Simulation summary

r²SCAN+rVV10 predicts that a loss peak (mostly the Si-H stretch of SiH bonded to three Si) in the infrared difference spectrum (after less before, reacting groups only, field normal to the surface, 20 cm-1 line width) of the step BH3(g) → BH2* + H* (at two bonded surface atoms (bare Si and bare Si)) on otherwise H-terminated Si(110) (1.3 nm² surface cell) (remark: the product may have lower forms) has a harmonic wavenumber of 2138 cm-1.